{"compound": "TaNi2Pt", "space_group": "I-4m2, #119", "method": "r2SCAN", "Fermi-level DOS including spin-orbit effects [per eV per atom]": 0.41, "cohesive energy including spin-orbit coupling [eV per atom]": 5.99}
{"compound": "NiRh14Ir", "space_group": "Amm2, #38", "method": "r2SCAN", "Fermi-level DOS including spin-orbit effects [per eV per atom]": 1.25, "cohesive energy including spin-orbit coupling [eV per atom]": 5.26}
{"compound": "InSn3Se4", "space_group": "P4/mmm", "method": "r2SCAN+rVV10", "Fermi-level DOS including spin-orbit effects [per eV per atom]": 0.17}
{"compound": "K2UPuTe4", "space_group": "P2/m", "method": "r2SCAN+rVV10", "Fermi-level DOS including spin-orbit effects [per eV per atom]": 0.35}
{"compound": "Ba3Ir4In4", "space_group": "I-43m, #217", "method": "r2SCAN", "Fermi-level DOS including spin-orbit effects [per eV per atom]": 0.74}
{"compound": "Hf4ZnGa3", "space_group": "Pmm2, #25", "method": "r2SCAN", "Fermi-level DOS including spin-orbit effects [per eV per atom]": 0.53}
{"compound": "Er2Pt", "space_group": "Pnma", "method": "r2SCAN", "Fermi-level DOS including spin-orbit effects [per eV per atom]": 0.85}
{"compound": "Co4PtIn5", "space_group": "P4/mmm", "method": "r2SCAN", "Fermi-level DOS including spin-orbit effects [per eV per atom]": 0.45}